β-Si3N4(0001) with 6.0 NH2 and 6.0 NH per nm², etch step (*N)2SiF2 + H(g) → (*N)SiHF2 + *N• (H• breaking the Si-N back bond, from the Si side; once the site has reacted with 1 HF; the site also has a dative bond to *NH2), 1.50 nm² cell by rev-vdW-DF2//r2SCAN+rVV10 (remark: not checked against measurements; other bonds change too) -> reaction energy from the separated reactants to the product, at the best site found -0.07 eV
bare Mo(110), reaction BuSH → SBu* + H* (by S-H scission; BuSH = butanethiol), 1.12 nm² cell by RPBE//r2SCAN+rVV10 (remark: not checked against measurements) -> energy of the adsorbed products relative to the separated reactants -2.25 eV
the reaction CCHC(C)CHCHCC* → CCHCCHCHCC* + C* on Ru(0001) by RPBE//rev-vdW-DF2 (remark: not checked against measurements) -> ΔE_rxn (species adsorbed separately) -0.11 eV
reaction H2O* + O* → 2 OH* on Al-terminated θ-CuAl2(001) by RPBE//rev-vdW-DF2 (remark: not checked against measurements) -> ΔE_rxn (species adsorbed separately) -0.20 eV
the reaction C6H6* + O* → cyclo[CCHCHCHCHCH]* + OH* on Rh(111) by r2SCAN+rVV10//rev-vdW-DF2 (remark: not checked against measurements; the slab's lower magnetic state isn't used) -> ΔE_rxn (species adsorbed separately) 0.85 eV
amorphous Al2O3 with 7.2 OH per nm², reaction [C2H3O2]* + WCl5 → Cl* + [C2H3O2]WCl4* at a full inhibitor layer of acetic acid (bound by AcOH + OH* → C2H3O2* + H2O; 5.4 per nm²), 1.11 nm² cell by optB88-vdW//r2SCAN+rVV10 (remark: not checked against measurements; one patch of a glass that a learned potential made; other bonds change too; the reference layer relaxed to a lower form; the slab has a lower form) -> energy of the adsorbed products relative to the separated reactants -0.43 eV
reaction Ir(cod)* + O* → Ir* + cyclo[CH(O)CH2CH2CHCHCH2CH2CH]* on Ir(111), cod: 1,5-cyclooctadiene by optB88-vdW//rev-vdW-DF2 (remark: this method puts whole depositions too far uphill) -> ΔE_rxn (species adsorbed separately) 1.71 eV
the reaction SiCl3N(CH3)2* → N(CH3)2* + SiCl3* on Ru/Si-terminated CsCl-type RuSi(110) by RPBE//rev-vdW-DF2 (remark: not checked against measurements) -> ΔE_rxn (species adsorbed separately) -0.39 eV
amorphous SiO2 with 4.1 OH per nm², reaction O-[C5H15N2Si]* + Hf(NMe2)4 → O-Hf(NMe2)3* + [C5H15N2Si]NMe2 (Hf(NMe2)4 = tetrakis(dimethylamido)hafnium) at a full inhibitor layer of tris(dimethylamino)(methyl)silane (bound by SiMe(NMe2)3 + H* → SiC5H15N2* + C2H7N; 1.4 per nm²), 1.45 nm² cell by rev-vdW-DF2//r2SCAN+rVV10 (remark: not checked against measurements; one patch of a glass that a learned potential made; the separated products may be too high; the slab has a lower form) -> overall reaction energy, separated reactants to separated products -0.15 eV
fluorine-doped silicate glass (SiOF) with 7 at% F (Si36F8O68 supercell), reaction Si-O + HF → Si-F + H-O of one molecule with one Si-O bond, for one representative 1.62 Å Si–O bond, attacked Si coordinated by 4 O, leaving O by 2 Si, Si–O–Si angle 150° by r2SCAN on r2SCAN+rVV10 geometries (remark: the same calculation in r2SCAN+rVV10 missed its lab check on reaction energies; the glass is a bond-switching model) -> ΔE_rxn (vs. free molecule + empty glass, negative = favourable) -0.01 eV
reaction NH3* + O* → NH2* + OH* on Si-terminated C54-TiSi2(111) by rev-vdW-DF2 (remark: not checked against measurements) -> ΔE_rxn (species adsorbed separately) 0.18 eV
Si(111) terminated with one F per outermost Si atom, etch step F(g) → F (on the site's own Si), with none of the surface's bonds parted (the first reaction of F• near the Si-Si back bond of (*Si)3SiF), surface unit cell of 1.15 nm² by RPBE//r2SCAN+rVV10 (remark: not checked against measurements; its electronic state is in doubt) -> energy of the product relative to the separated reactants -3.18 eV
amorphous HfO2 with 6.7 OH per 100 Å² of surface, reaction C5H13O3Si* + H2 → C5H14O3Si + H* at a full inhibitor layer of trimethoxy(propyl)silane (bound by Si(nPr)(OMe)3 + H* → SiC5H13O2* + CH4O; 2.5 per nm²), 1.19 nm² surface unit cell by optB88-vdW//r2SCAN+rVV10 (remark: r2SCAN+rVV10 missed its lab check on layers' densities and losses; one patch of a glass that a learned potential made; the reference surface relaxed to a lower form) -> energy of the adsorbed products relative to the separated reactants 1.62 eV, overall reaction energy, separated reactants to separated products 2.90 eV, energy required to desorb the gaseous product 1.28 eV
elementary step MoO(NH)(OH)* → Mo(NH)(OH)* + O* on β-Mo2N(001) (Mo/N termination) by RPBE//rev-vdW-DF2 (remark: this method puts whole depositions too far uphill) -> ΔE_rxn (species adsorbed separately) 0.36 eV
hydroxylated m-ZrO2(-111) with 4.5 bridging OH/nm², reaction [C4H9O]* + Ru(tmm)(CO)3 → [C4H9O]Ru(tmm)(CO)2* + CO (Ru(tmm)(CO)3 = tricarbonyl(trimethylenemethane)ruthenium) at a full inhibitor layer of butanal (bound by butanal + H* → C4H9O*; 3.0 per nm²), 1.33 nm² surface unit cell by optB88-vdW//r2SCAN+rVV10 (remark: not checked against measurements) -> energy of the adsorbed products relative to the separated reactants 1.32 eV
adsorbate-free GaSb(110), reaction Zn (adatom) + Ga (top layer) → Zn (top layer) + Ga (adatom) (an adatom's exchange into the top layer), surface cell area 1.58 nm² by rev-vdW-DF2//r2SCAN+rVV10 (remark: not checked against measurements) -> reaction energy (negative = exothermic) 0.11 eV
pristine W(110), reaction Hf(NMe2)4 → Hf(NMe2)3* + NMe2* (Hf(NMe2)4 = tetrakis(dimethylamido)hafnium) at a full inhibitor layer of trimethylamine (bound by NMe3 → C3H8N* + ½ H2; 3.4 per nm²), 1.48 nm² surface unit cell by rev-vdW-DF2//r2SCAN+rVV10 (remark: not checked against measurements; the inhibitors move aside, over an unknown barrier) -> energy of the adsorbed products relative to the separated reactants 2.17 eV
Al(C2H5)I2* fragmentation step giving AlI2* + C2H5* on an Al3Sc(111) slab with an Al/Sc mixed termination by rev-vdW-DF2 (remark: this method puts whole depositions too far uphill) -> ΔE_rxn (species adsorbed separately) 0.46 eV
elementary step SiH2CH3* → SiHCH3* + H* on Si-terminated MoSi2(10-11) (hexagonal phase) by RPBE//rev-vdW-DF2 (remark: not checked against measurements) -> ΔE_rxn (species adsorbed separately) -0.42 eV
otherwise H-covered Ge (001)-2×1 surface with −3.0% in-plane lattice strain, reaction Cl* + H* → HCl(g) (recombinative desorption) at the two atoms of one dimer (Ge-Cl and Ge-H), surface cell area 2.41 nm² by HSE06-D3(BJ)//r2SCAN+rVV10 (remark: not checked against measurements) -> energy change of reaction, final state = separated products 2.07 eV, energy of reaction to the adsorbed products (desorption not included) 1.73 eV, energy of desorption of the gaseous product 0.34 eV
organosilicate glass (SiCOH) with one methyl group to each Si (modelled as Si22C22O33H66), reaction Si-CH3 + HCl → Si-Cl + CH4 of one molecule with one Si-CH3 bond, at one 1.84 Å bond picked for a low transition state, with the attacked Si bonded to 3 O and 1 C, and the leaving C to 3 H and 1 Si at angles of 111°, 111° and 112° to the bond by rev-vdW-DF2 on r2SCAN+rVV10 geometries (remark: the same calculation in r2SCAN+rVV10 missed its lab check on reaction energies; the glass is a bond-switching model) -> reaction energy E_rxn (w.r.t. the isolated molecule and bare glass, by-product outgassed, negative if downhill) -0.97 eV
amorphous MoO3, OH coverage 4.1 nm⁻² (native MoOx model), reaction O-H* + HfCl4 → O-HfCl3* + HCl at a full inhibitor layer of butylphosphonic acid (bound by BuPO3H2 + OH* → PC4H10O3* + H2O; 3.4 per nm²), less one molecule per cell,, 1.46 nm² surface unit cell by r2SCAN+rVV10 (remark: not checked against measurements; a structure isn't fully relaxed; one patch of a glass that a learned potential made; the reference layer relaxed to a lower form) -> overall reaction energy, separated reactants to separated products -1.19 eV
reaction CH3CHCH3(a) → CH3CHCH2(a) + H(a) on Al-terminated γ-TiAl(110) by rev-vdW-DF2 (remark: not checked against measurements) -> ΔE_rxn (species adsorbed separately) 0.02 eV
elementary step CH3NC(CH3)NCH* + * → CH3NC(CH3)NC* + H* on Cu(111) by rev-vdW-DF2 (remark: not checked against measurements) -> ΔE_rxn (species adsorbed separately) 0.13 eV
the reaction Al(C2H5)* → Al* + C2H5* on Al-terminated RuAl(100) by optB88-vdW//rev-vdW-DF2 (remark: this method puts whole depositions too far uphill) -> ΔE_rxn (species adsorbed separately) -0.30 eV
clean silicon (001) surface with a 2×1 reconstruction, reaction PH3(g) → PH2* + H* (dissociative adsorption) at the two atoms of one dimer (bare Ge and bare Ge), surface cell area 2.36 nm² by r2SCAN+rVV10 (remark: not checked against measurements) -> E(product) − E(separated reactants) -1.66 eV